DFT results

[r²SCAN ΔSCF on r²SCAN+rVV10 geometries] SiO2 (amorphous, dried, strained and exposed Si, free OH: 1.4/nm²), Hf atom (in Cl3Hf; bonded to 3 Cl, and to O of the surface) of the adsorbed product of the step O-H* + HfCl4 → O-HfCl3* + HCl, adsorbed at an areal density of 0.69/nm² (remark: not checked against measurements; one small patch, and a learned potential made the glass; the surface is metastable, as it has a lower form; the product may have lower forms; less sure for a transition metal in a compound): Hf 4f7/2 XPS peak shift in binding energy, referenced to Hf with 4 bonded Cl neighbours in HfCl4 vapour = -0.90 eV, initial-state term of ΔEB(Hf 4f7/2) relative to Hf attached to 4 Cl in HfCl4 gas = -0.34 eV, final-state contribution to the Hf 4f7/2 core-level shift relative to Hf bonded to 4 Cl in gas-phase HfCl4 = -0.56 eV